PBEsol predicts that NbHfP [Pnma, #62] (remark: doubtful: it includes the strain energy of another functional's geometry) has an E_form of -0.90 eV per atom.
LDA gives ScAlB2N4 [P1, #1] (67% unlike-species pairs, P1 ordering) (remark: doubtful: it includes the strain energy of another functional's geometry) an E_form of -1.56 eV per atom.
r2SCAN+rVV10 predicts that B4N3P [Amm2, #38] has an E_form of -0.62 eV per atom.
SCAN gives TiNb2Si6 [C222, #21] (remark: doubtful: it includes the strain energy of another functional's geometry) an E_form of -0.52 eV per atom.
r2SCAN+rVV10 gives CoPdNiSi6 [Imm2, #44] (remark: doubtful: it includes the strain energy of another functional's geometry) an E_form of -0.34 eV per atom.
PBE gives CoNi2Si6 [I4/mmm, #139] an E_form of -0.41 eV per atom.
r2SCAN predicts that InSbTeSe [Ima2, #46] has an E_form of -0.15 eV per atom.
r2SCAN gives GeHfO4 [P312] an E_form of -2.65 eV per atom.